[r2SCAN] AgBC4N4 (P-43m), Zn substituting for B, substituted fraction x = 1/4: substitution energy = 3.21 eV
[r2SCAN] eta-Ti4Cu2O, Li substituting for Cu, substituted fraction x = 1/8: substitution energy = 1.21 eV
[N12] Mg2Cd3ZnS6 (P3m1), In substituting for Cd (site 1 of 3), 1 in 12 (remark: doubtful: it includes the strain energy of another functional's geometry): substitution energy = 1.21 eV
[r2SCAN+rVV10] Ir3Ni4 (I4/mmm), Rh substituting for Ir (next to 8 Ir and 4 Ni), substituted fraction x = 1/15: substitution energy = -0.03 eV
[PBEsol] Ga2Al4AsSb5 (C2), Te substituting for Sb (site 2 of 5), substituted fraction x = 1/15 (remark: doubtful): substitution energy = 0.08 eV
[optB88-vdW] SrRu2BGe2 (P4/mmm), K substituting for Sr, 1 in 4 (remark: doubtful: it includes the strain energy of another functional's geometry): substitution energy = 1.49 eV
[r2SCAN] Nb5Se4 (I4/m), Ag substituting for Nb (7-fold site), 1 in 15: substitution energy = 1.47 eV
[MACE-MPA-0 (machine-learned potential)] CaRuRhC2 (I-4m2), Mn substituting for Ru, substituted fraction x = 1/5: substitution energy = -0.29 eV
[r2SCAN] CuHgF5 (C2/m), Ag substituting for Hg, substituted fraction x = 1/4: substitution energy = 0.76 eV
[PBEsol] Rh2PtNi (P4/mmm), Cu substituting for Ni, substituted fraction x = 1/8: substitution energy = 0.14 eV
[PBEsol] SrSnO3 (R-3c), Sb substituting for Sn, substituted fraction x = 1/8: substitution energy = 1.27 eV
[MACE-MPA-0 (machine-learned potential)] Ti6Co7Al16 (Fm-3m), Zn substituting for Co (site 1 of 2), 1 in 7: substitution energy = 1.86 eV